First-principles data

CH$_{3}$NC(CH$_{2}$)NCH$_{2}$* + O* -> CH$_{3}$NC(CH$_{2}$)NCH* + OH* on Ru (10$\bar{1}$1)
functional: RPBE//rev-vdW-DF2
reaction barrier referenced to the separately adsorbed reactants: 1.51 eV

MoOF$_{4}$* + Si* -> MoOF$_{3}$* + SiF* on Mo (110)
functional: r2SCAN+rVV10//rev-vdW-DF2
remark: the same calculation in rev-vdW-DF2 missed its lab check; the saddle is mainly another motion than the bond's breaking
reaction barrier referenced to the separately adsorbed reactants: 0.52 eV

the reaction Co(CH2CHCH2)(CO)3* + H* → Co(CO)3* + CH3CHCH2* on Co/Si-terminated CoSi(100)
functional: rev-vdW-DF2
remark: this method missed its lab check; the saddle is only one stage's, and another may be higher; DFT didn't follow the whole path
reaction barrier referenced to the separately adsorbed reactants: 0.81 eV

step Ta(C$_{2}$H$_{5}$)Cl$_{4}$* + H* → TaCl$_{4}$* + C$_{2}$H$_{6}$* on Al$_{3}$Ta(110) with Al termination
functional: optB88-vdW//rev-vdW-DF2
remark: the same calculation in rev-vdW-DF2 missed its lab check; a lower minimum lies just before the saddle
reaction barrier referenced to the separately adsorbed reactants: 0.30 eV

reaction Rh(cod)* + O* → Rh(cyclo[CH2CH2CHCHCH2CHCHCH])* + OH* on Rh(111), cod: 1,5-cyclooctadiene
functional: RPBE//rev-vdW-DF2
reaction barrier referenced to the separately adsorbed reactants: 1.44 eV

the reaction Al(CH3CH(CH2)CH3)2* + RuCl2(CO)3* → Al(CH3CH(CH2)CH3)2Cl* + RuCl(CO)3* on Al-terminated RuAl(100)
functional: optB88-vdW//rev-vdW-DF2
remark: the same calculation in rev-vdW-DF2 missed its lab check
reaction barrier referenced to the separately adsorbed reactants: 0.58 eV

the reaction CH2CHCCH2* + O* → CH2CCHCH* + OH* on Ir(111)
functional: r2SCAN+rVV10//rev-vdW-DF2
remark: the same calculation in rev-vdW-DF2 missed its lab check
reaction barrier referenced to the separately adsorbed reactants: 1.58 eV

Ti(C$_{2}$H$_{5}$)F$_{3}$* + H* → TiF$_{3}$* + C$_{2}$H$_{6}$* over the Al-terminated γ-TiAl (110) surface
functional: RPBE//rev-vdW-DF2
remark: a much lower path may exist
reaction barrier referenced to the separately adsorbed reactants: 1.03 eV